Simulation summary

Q: What does DFT (PBEsol) give for the (11-20) surface of AlAsIn2P2 (P3m1, #156) (4.1 Å thick film)?
A: The E_surf is 0.56 J/m².

Q: What does DFT (PBEsol) give for the (1 1 0) surface of B2 RuTi (Pm-3m, #221) (10.8 Å thick film)?
A: The E_surf is 2.84 J/m².

Task: estimate the optB88-vdW result for the (1 0 1) surface of IrZr2 (I4/mcm, #140) (4.3 Å thick film).
Answer: E_surf 1.98 J/m²

Task: estimate the DFT (PBE) result for the (10-10) surface of PbS (P63mc, #186) (10.7 Å thick film).
Answer: E_surf 0.27 J/m²

Task: estimate the DFT (PBEsol) result for the (1 1 0) surface of BiNa3 (Fm-3m, #225) (10.8 Å thick film).
Answer: E_surf 0.36 J/m²

Task: estimate the WC result for the (10-10) surface of Mn3Ir (P63/mmc) (13.4 Å film) (remark: doubtful: it includes the strain energy of another functional's geometry).
Answer: E_surf 3.08 J/m²

Q: What does r2SCAN+rVV10 give for the (10-10) surface of Pt2Si (P-62m, #189) (16.9 Å thick film) (remark: doubtful: it includes the strain energy of another functional's geometry)?
A: The E_surf is 1.92 J/m².

Q: What does MACE-MPA-0 (machine-learned potential) give for the (1 1 0) surface of HfO4Si (I41/amd, #141) (11.6 Å thick film)?
A: The E_surf is 1.22 J/m².